WC run on TeO3 [Pnna] finished: ΔE relative to R-3c = 18.29 meV per atom